Relaxed structures from a DFT study of perovskite SrHfO3 with 1 La for Sr and 1 Li for Sr in 8 formula units; lowest arrangement found, stress-free

They can include metastable forms, forms that only their symmetry keeps from distorting, and reference structures, such as a clean host or a free molecule. Many lattices were held, and may come from another functional. Learned potentials proposed many of the starting structures, and made any amorphous part.

A crystal, started in the perovskite structure (Hf8LaLiSr6O24), loosely relaxed in PBEsol with the lattice free:
{"group": "Pm", "cell": {"a": 8.115, "b": 8.115, "c": 8.116, "beta": 90.68}, "sites": [["Hf", "2c", 0.2479, 0.2509, 0.2541], ["Hf", "2c", 0.2564, 0.2469, 0.7574], ["Hf", "2c", 0.7446, 0.2462, 0.2496], ["Hf", "2c", 0.7477, 0.2463, 0.7526], ["La", "1b", 0.9729, 0.5, 0.0083], ["Li", "1a", 0.4303, 0, 0.0667], ["O", "1a", 0.2078, 0, 0.7182], ["O", "1a", 0.2823, 0, 0.2943], ["O", "1a", 0.6891, 0, 0.2232], ["O", "1a", 0.7935, 0, 0.7776], ["O", "1b", 0.2095, 0.5, 0.1955], ["O", "1b", 0.2892, 0.5, 0.7902], ["O", "1b", 0.7362, 0.5, 0.7076], ["O", "1b", 0.8014, 0.5, 0.2712], ["O", "2c", 0.004, 0.2893, 0.795], ["O", "2c", 0.2135, 0.2882, 0.5026], ["O", "2c", 0.2919, 0.2012, 0.0052], ["O", "2c", 0.4981, 0.299, 0.2843], ["O", "2c", 0.5022, 0.2283, 0.7022], ["O", "2c", 0.7297, 0.3036, 0.9995], ["O", "2c", 0.7884, 0.2171, 0.4988], ["O", "2c", 0.9985, 0.2107, 0.2118], ["Sr", "1a", 0.0087, 0, 0.4882], ["Sr", "1a", 0.0201, 0, 0.9867], ["Sr", "1a", 0.5155, 0, 0.4958], ["Sr", "1b", 0.4858, 0.5, 0.5215], ["Sr", "1b", 0.4896, 0.5, 0.0244], ["Sr", "1b", 0.9858, 0.5, 0.5204]]}

A crystal, started in the perovskite structure (Hf8LaLiSr6O24), relaxed in PBEsol with the lattice free:
{"group": "Pm", "cell": {"a": 8.108, "b": 8.117, "c": 8.121, "beta": 90.77}, "sites": [["Hf", "2c", 0.2467, 0.2514, 0.2507], ["Hf", "2c", 0.2562, 0.2471, 0.7544], ["Hf", "2c", 0.7457, 0.2465, 0.2457], ["Hf", "2c", 0.7464, 0.2462, 0.7532], ["La", "1b", 0.9818, 0.5, 0.5229], ["Li", "1a", 0.4291, 0, 0.0667], ["O", "1a", 0.2115, 0, 0.712], ["O", "1a", 0.2833, 0, 0.2944], ["O", "1a", 0.6921, 0, 0.2261], ["O", "1a", 0.7918, 0, 0.7748], ["O", "1b", 0.2159, 0.5, 0.2001], ["O", "1b", 0.2918, 0.5, 0.7845], ["O", "1b", 0.7379, 0.5, 0.6984], ["O", "1b", 0.8022, 0.5, 0.2836], ["O", "2c", 0.0032, 0.2901, 0.7772], ["O", "2c", 0.2069, 0.2958, 0.4991], ["O", "2c", 0.288, 0.2007, 0.0016], ["O", "2c", 0.498, 0.2953, 0.2821], ["O", "2c", 0.5014, 0.2295, 0.6951], ["O", "2c", 0.7244, 0.3009, 0.9974], ["O", "2c", 0.7915, 0.2221, 0.4969], ["O", "2c", 0.9983, 0.2062, 0.2124], ["Sr", "1a", 0.0063, 0, 0.4859], ["Sr", "1a", 0.0199, 0, 0.9853], ["Sr", "1a", 0.5175, 0, 0.4917], ["Sr", "1b", 0.4856, 0.5, 0.5153], ["Sr", "1b", 0.4875, 0.5, 0.0234], ["Sr", "1b", 0.9772, 0.5, 0.0061]]}

A crystal, started in the perovskite structure (Hf8LaLiSr6O24), relaxed in r2SCAN+rVV10 with the lattice free:
{"group": "Pm", "cell": {"a": 8.115, "b": 8.127, "c": 8.124, "beta": 90.63}, "sites": [["Hf", "2c", 0.2536, 0.2462, 0.2468], ["Hf", "2c", 0.2548, 0.2462, 0.7549], ["Hf", "2c", 0.7438, 0.2467, 0.2453], ["Hf", "2c", 0.7526, 0.2507, 0.7496], ["La", "1b", 0.0163, 0.5, 0.4803], ["Li", "1a", 0.567, 0, 0.9344], ["O", "1a", 0.2116, 0, 0.2257], ["O", "1a", 0.3078, 0, 0.7774], ["O", "1a", 0.7175, 0, 0.706], ["O", "1a", 0.7851, 0, 0.2885], ["O", "1b", 0.2007, 0.5, 0.717], ["O", "1b", 0.2602, 0.5, 0.3003], ["O", "1b", 0.7131, 0.5, 0.2148], ["O", "1b", 0.7843, 0.5, 0.7969], ["O", "2c", 0.0017, 0.2079, 0.7862], ["O", "2c", 0.2108, 0.2213, 0.5035], ["O", "2c", 0.275, 0.3, 0.0027], ["O", "2c", 0.4986, 0.2318, 0.3028], ["O", "2c", 0.5021, 0.2942, 0.7181], ["O", "2c", 0.7114, 0.2013, 0.9982], ["O", "2c", 0.7917, 0.2943, 0.5007], ["O", "2c", 0.9969, 0.2859, 0.2225], ["Sr", "1a", 0.4834, 0, 0.5066], ["Sr", "1a", 0.9827, 0, 0.0143], ["Sr", "1a", 0.9935, 0, 0.5127], ["Sr", "1b", 0.021, 0.5, 0.995], ["Sr", "1b", 0.5121, 0.5, 0.9787], ["Sr", "1b", 0.5128, 0.5, 0.4859]]}

A crystal, started in the perovskite structure (Hf8LaLiSr6O24), relaxed in LDA with the lattice free:
{"group": "Pm", "cell": {"a": 8.037, "b": 8.049, "c": 8.053, "beta": 90.84}, "sites": [["Hf", "2c", 0.2464, 0.2511, 0.251], ["Hf", "2c", 0.2569, 0.2469, 0.7551], ["Hf", "2c", 0.7451, 0.2461, 0.2451], ["Hf", "2c", 0.7465, 0.2462, 0.7531], ["La", "1b", 0.9822, 0.5, 0.5226], ["Li", "1a", 0.4337, 0, 0.0723], ["O", "1a", 0.2103, 0, 0.7123], ["O", "1a", 0.284, 0, 0.2961], ["O", "1a", 0.6854, 0, 0.2225], ["O", "1a", 0.7938, 0, 0.7749], ["O", "1b", 0.2137, 0.5, 0.2002], ["O", "1b", 0.2933, 0.5, 0.7852], ["O", "1b", 0.7376, 0.5, 0.6963], ["O", "1b", 0.8023, 0.5, 0.2829], ["O", "2c", 0.0035, 0.2912, 0.7781], ["O", "2c", 0.2062, 0.2957, 0.4996], ["O", "2c", 0.2898, 0.1994, 0.0024], ["O", "2c", 0.4975, 0.2972, 0.2829], ["O", "2c", 0.5015, 0.2291, 0.6928], ["O", "2c", 0.7234, 0.3029, 0.997], ["O", "2c", 0.7921, 0.2203, 0.4962], ["O", "2c", 0.9976, 0.2041, 0.2114], ["Sr", "1a", 0.0076, 0, 0.4854], ["Sr", "1a", 0.0222, 0, 0.9837], ["Sr", "1a", 0.5188, 0, 0.4915], ["Sr", "1b", 0.4844, 0.5, 0.516], ["Sr", "1b", 0.4866, 0.5, 0.0253], ["Sr", "1b", 0.9758, 0.5, 0.0065]]}
